First-principles data

At the r2SCAN level, ScMnB4 (space group Pbam) shows a plasma frequency of 2.59 eV, a rms Fermi velocity of 3.00 ×10⁵ m/s, a resistivity times mean free path of 23.8 ×10⁻¹⁶ Ω m², a lowest plasma frequency of 2.41 eV, a highest plasma frequency of 2.90 eV and a resistivity times mean free path along best axis of 20.3 ×10⁻¹⁶ Ω m².
According to r2SCAN, Pd₅PbP (space group P4/mmm) has a plasma frequency of 4.43 eV, a rms Fermi velocity of 5.86 ×10⁵ m/s, a resistivity times mean free path of 16.1 ×10⁻¹⁶ Ω m², a lowest plasma frequency of 4.35 eV, a highest plasma frequency of 4.61 eV and a resistivity times mean free path along best axis of 16.1 ×10⁻¹⁶ Ω m².
According to r2SCAN, Au₆GaSb₂ (space group C2/m) has a plasma frequency of 4.56 eV, a rms Fermi velocity of 7.22 ×10⁵ m/s, a resistivity times mean free path of 18.3 ×10⁻¹⁶ Ω m², a lowest plasma frequency of 4.27 eV, a highest plasma frequency of 4.92 eV and a resistivity times mean free path along best axis of 16.3 ×10⁻¹⁶ Ω m².
At the r2SCAN level, SrYZn₂ (space group P4/mmm) shows a plasma frequency of 3.91 eV, a rms Fermi velocity of 4.93 ×10⁵ m/s, a resistivity times mean free path of 18.0 ×10⁻¹⁶ Ω m², a lowest plasma frequency of 3.58 eV, a highest plasma frequency of 4.50 eV and a resistivity times mean free path along best axis of 14.0 ×10⁻¹⁶ Ω m².